Calculated properties

compound; symmetry; case; expt.; functional; result
ScRh2Si; I4/mmm; neutral rhodium antisite on the silicon site, 32-atom host supercell; -; DFT-r2SCAN; "mean radial displacement of the defect's first coordination shell (positive outward) 0.008 Å; maximum displacement of a host atom from its unrelaxed position 0.266 Å"
Li3AlGa2O6; Cm; -; -; MACE-MPA-0 (machine-learned potential); V/N 11.0 A^3/atom
(001)-oriented anticotunnite magnesium silicide surface; -; film 12.0 angstroms in thickness; -; PET-OMAD-S (machine-learned potential); γ_surf 0.86 J m⁻²
(311)-oriented bcc chromium surface; -; film 8.9 angstroms in thickness; Cr (Im-3m): mean surface energy 2.3 J/m² (solid at melting point); DFT-PBEsol; γ_surf 3.94 J m⁻²
RbTiSe2; C2/c; -; -; HSE03; calculated VBM–CBM gap 1.63 eV
HfPd4Al3; R-3m; niobium substituting for hafnium, substituted fraction x = 1/4; -; BEEF-vdW; electronic density of states near the Fermi level (within about 0.4 eV) 0.512 states/eV per atom
Co3Pt4Ni; I4/mmm; -; -; PBEsol+DMFT; "largest lasting magnetic moment of any d shell in the paramagnetic regime 1.568 Bohr magnetons; max. instantaneous d moment 1.901 Bohr magnetons"
(110)-oriented MgRhSb surface; F-43m; film 13.1 angstroms in thickness; -; DFT (LDA); electronic density of states near the Fermi level (within about 0.2 eV) 0.603 states/eV per atom